DFT results

At the r2SCAN+rVV10 level, the reaction SiH2Cl* → SiHCl* + H* (decomposition of an adsorbed fragment; the group's H moves to a surface Si atom that is three or more bonds from its site, and its Si atom bonds to a surface Si atom that is two bonds from its site) at the two atoms of one dimer (Si-SiH2Cl and Si-Cl) on otherwise clean Si(001)-2×1, with one C atom just under the site (2.36 nm² cell) (remark: not checked against measurements; other bonds change too) shows a reaction energy ΔE of -1.17 eV.

According to PBEsol + Landauer transport, the bcc Mo(110) / about 7 Å of melt-quenched MoO2 / hcp Ru(0001) junction (the lowest in energy of 3 small samples, listed from the bottom up, matched at 14:15 surface cells, strained by up to 1.4%, each crystal's close-packed rows turned from the last one's by 11°) (remark: the same calculation in r2SCAN missed its lab check on sharp joins of pure metals; a learned potential made the glass; the film has reacted with the leads; its magnetic state is unsure) has a RA of 4.92 fΩ m², a mean electron reflection probability for incidence from the lower Mo of 85.4 %, an average electron reflection coefficient, incident from the top Ru of 89.3 % and a specific Landauer conductance (per unit area) of 0.1777 ×10¹⁵ S/m².

According to PBEsol ΔSCF on r2SCAN+rVV10 geometries, a C atom (in C2H5Zn; bonded to 3 H and C) of reacted ZnEt2 (split into C2H5Zn (on Ru) and C2H5 (on Ru)) on clean RuAl(110) slab (coverage 1.00 per nm²) (remark: not checked against measurements; other products may be lower; a charge-transfer final state, so the main line may lie higher) has a C 1s core-level shift vs. C bonded to 3 H and C in gaseous DEZ (adsorbate-free surface work function added) of -1.21 eV.

At the r2SCAN+rVV10 level, the reaction Si-O + H2O → Si-OH + H-O of one molecule with one Si-O bond in non-crystalline ZrSiO$_4$ (at one 1.58 Å bond picked as typical, with the attacked Si bonded to 4 O, and the leaving O to 1 Si and 1 Zr at an angle of 140° to the bond, with the molecule beside it, before it reacts) (remark: a learned potential made the glass; other bonds change too) shows a Si–O distance for the scissile bond (attacked to departing atom) of 1.58 Å, a d(Si–O) between the attacked atom and the O from the molecule of 3.65 Å, a distance between the attacking molecule's oxygen and the transferring hydrogen of 0.99 Å and a separation between the departing oxygen and the hydrogen being transferred of 3.04 Å.

At the r2SCAN+rVV10 level, the etch step *AlBr + *Br → AlBr2(g) (the Al is an adatom, and takes Br from the terrace) on NiAl(110) with 1.1 Br per nm² on the terrace (0.92 nm² cell) shows an Al-Br separation at the saddle point (bond formed in the reaction) of 2.90 Å, a r‡(Ni-Br), shorter of two cleaved bonds of 2.68 Å, a Ni–Br distance at the saddle point, longer of two bonds broken by the reaction of 4.50 Å and a lower bound on the imaginary frequency of the transition state of 55 cm^-1.

At the B2GP-PLYP-D3(BJ)//ωB97X-D3(BJ) level, the gas-phase ion-pair formation e⁻ + n-C3F7I → CF3CFCF2I⁺ (rearranged) + F⁻ + e⁻ (parent molecule: heptafluoro-1-iodopropane) (remark: not checked against measurements) shows a 0 K thermochemical threshold energy of 9.79 eV.

At the rev-vdW-DF2 level, the dissociation step *CCHCHCCHO → *CCHCHC + *HCO on the (111) facet of Ir (remark: not checked against measurements) shows a reaction energy with each species adsorbed separately of -0.30 eV.

According to r2SCAN+rVV10, a C atom (bonded to H, 2 C and Ru; the higher in binding energy of 2 such; one of 4 alike) of gaseous bis(ethylcyclopentadienyl)ruthenium (Ru(EtCp)2) (isolated molecule) has a d(C–H) of 1.08 Å, a d(C–C) of 1.43 Å and a d(C–Ru) of 2.18 Å.

According to PBEsol, Be migration by the interstitial mechanism in α-Al2O3 in R-3c (path: the lowest for long-range travel, charge +2) (remark: not checked against measurements) has a barrier height for migration of 1.67 eV, a ΔV$_m$ (> 0 if the migration barrier rises under compression) of 4.2 Å3, a strain derivative of the migration barrier for biaxial strain in the (001) plane (tensile positive) of -265 meV/%, a lower limit over orientations of the slope of hopping barrier versus tensile strain, uniaxial loading along [100] of -118 meV/% and an upper limit over orientations of the slope of hopping barrier versus tensile strain, uniaxial loading along [100] of -43 meV/%.

At the TASK level, interstitial H near the interface of HfO2/SiO2 on Si0.75Ge0.25(001) strained to Si (0.5 Å into the Si0.75Ge0.25 from interface 4, the lower (001) face of Si0.75Ge0.25 against SiO2, bonded to 1 Si at charge +1, bonded to 1 Si at charge -1) (remark: one site in one model; a metastable level in HSE06; the same calculation in HSE06 missed its lab check) shows a thermodynamic charge transition level ε(+1/0) referenced to the Si$_{0.75}$Ge$_{0.25}$ valence band maximum of 0.37 eV.

At the r2SCAN+rVV10 level, monoclinic HfO$_2$, space group P21/c, with Ce substituted on 6.25% of the cation sublattice (clamped to the polar phase's (111) plane at +2% biaxial strain, in its own lowest orientation, one quasi-random Hf30Ce2O64 cell) (remark: not checked against measurements) shows an energy difference from the polar Pca2_1 film, E − E$_{film}$(Pca2_1) of -5.2 meV per formula unit.

At the transition-state theory on r2SCAN+rVV10 (no better than guessing on published processes) level, the initial uptake of tetrakis(tert-butoxo)hafnium with no inhibitor on bare Cu(111) versus amorphous TiO2 with 4.1 OH per nm² (precursor at 10 Pa) (remark: this method missed its lab check on sticking probabilities; first steps on ideal surfaces, not a film's selectivity; one patch of a glass that a learned potential made; the limits are for a further step that takes 1 s or no time; this approach missed its lab check on selectivity; uptake on TiO2 may be too high) shows a lower limit of the common logarithm of the Cu(111)-to-TiO$_2$ uptake-rate ratio at 350 °C of -3.9 and an upper limit of log10(R_Cu(111)/R_TiO$_2$) for uptake at 350 °C of -0.2.